## bare Cu(111), reaction Ru(EtCp)2 → Ru(EtCp)* + EtCp* (Ru(EtCp)2 = bis(ethylcyclopentadienyl)ruthenium) at a full inhibitor layer of iodoethane (bound by EtI → C2H5* + I*; 2.7 per nm²), less one molecule per cell,, 1.48 nm² cell
r2SCAN+rVV10 results
remark: an unconfirmed saddle; the inhibitors move aside, over an unknown barrier
d(Ru–C)_TS, shortest of 5 reacting pairs: 3.39 angstrom
reacting ruthenium–carbon distance at the transition state, longest of 5: 4.31 angstrom
r‡(Ru–Cu) for the reacting atoms: 2.52 angstrom
r‡(C–Cu) for the reacting atoms: 2.05 angstrom

## clean (100)-oriented TiN surface, reaction Ru(chd)(CO)3 → Ru(chd)(CO)2* + CO* (Ru(chd)(CO)3 = tricarbonyl(1,3-cyclohexadiene)ruthenium) at a full inhibitor layer of butanal (bound by butanal → C4H7O* + ½ H2; 5.6 per nm²), less one molecule per cell,, 1.78 nm² periodic slab model
r2SCAN+rVV10 results
r‡(Ru–C) for the reacting atoms: 2.68 angstrom
r‡(C–Ti) for the reacting atoms: 2.41 angstrom

## clean Ru(0001), reaction Ru(chd)(CO)3 → Ru(chd)(CO)2* + CO* (Ru(chd)(CO)3 = tricarbonyl(1,3-cyclohexadiene)ruthenium) at a full inhibitor layer of acetylacetone (enol) (bound by Hacac → C5H7O2* + ½ H2; 2.5 per nm²), 1.57 nm² periodic slab model
r2SCAN+rVV10 results
remark: the inhibitors move aside, over an unknown barrier
reacting Ru-C distance at the transition state (shorter of two): 1.89 angstrom
longer reacting Ru-C distance at the transition state: 2.62 angstrom

## clean Pt(111), reaction Ru(tmm)(CO)3 → Ru(tmm)(CO)2* + CO* (Ru(tmm)(CO)3 = tricarbonyl(trimethylenemethane)ruthenium) at a full inhibitor layer of (dimethylamino)trimethylsilane (bound by SiMe3(NMe2) → SiC5H14N* + ½ H2; 1.8 per nm²), 1.67 nm² periodic slab model
r2SCAN+rVV10 results
remark: the inhibitors move aside, over an unknown barrier
r‡(Ru–C) for the reacting atoms: 2.60 angstrom
r‡(Ru–Pt) for the reacting atoms: 2.58 angstrom
r‡(C–Pt) for the reacting atoms: 1.89 angstrom